Simulation summary

intermetallic Sr₂CaLaIr [P4/mmm], gold at the iridium position, sublattice concentration 1/6 | vdW-DF-C09 (remark: doubtful: it includes the strain energy of another functional's geometry) | substitution energy: -0.28 eV
alpha-ZrI2 [P21/m], sheet, 2 layers | LDA | ionization energy: 4.19 eV
Zr₃NbAl₂C₂ (zirconium niobium aluminum carbide) [P3m1] | r2SCAN+D3(BJ) | density of states within about 0.2 eV of the Fermi level: 0.362 states/eV per atom
tetrataenite (NiFe), lithium at the iron position, sublattice concentration 1/16 | r²SCAN | density of states within about 0.4 eV of the Fermi level: 0.617 states/eV per atom | spin polarisation near the Fermi level: -57.93 % | net spin moment of the cell: 53.73 μB | largest spin moment on one atom: 3.035 μB